DFT results

compound; symmetry; theory; CBM effective mass [mₑ]
Li3O6TiV2; P-1; r2SCAN+U; 2.10
O3TiV; R3c; r2SCAN+U; 4.30
Hg7InS6Cl5; P-1; r2SCAN+rVV10; 0.36
tribarium diantimonide; I-42d; r2SCAN+rVV10; 0.57
In2GaF5; I4mm; r2SCAN+rVV10; 0.60
AgBO6Si2; C2/c; r2SCAN; 0.62
MgVO3; Pnma; r2SCAN+U; 1.20
Cs2MnSe4V; Fddd; r2SCAN+rVV10; 2.80
AlCoGaO4; P4_122; r2SCAN+U; 0.37
Br8Ga2Pb; C2/m; r2SCAN+rVV10; 0.82
Co2O12Y5; P1; r2SCAN+U; 39.00
ordered BaAgSb0.5P0.5; P-6m2; r2SCAN+rVV10; 0.34
C6H6N4O4; Cc; r2SCAN+rVV10; 4.10
K2PbO3; Pnma; r2SCAN; 0.53
I2La2MgN2; I4/mmm; r2SCAN+rVV10; 0.75
Al2MgO16Si6; P1; r2SCAN; 0.61
InPS4; P-1; r2SCAN+rVV10; 1.20
Ac3K4S8U; R-3m; r2SCAN+rVV10; 0.63
C19H11BrN2O3; P-1; r2SCAN+rVV10; 11.00
C3H9F6N3O2V2; P222_1; r2SCAN+U+rVV10; 8.10
Fe3Ge2V2; R3m; r2SCAN; 0.61
cobalt(II) hydrogencyanamide; Pnnm; r2SCAN; 2.70
C11H12N2O2; P-1; r2SCAN+rVV10; 5.40
FrUSbO6; Imma; r2SCAN; 33.00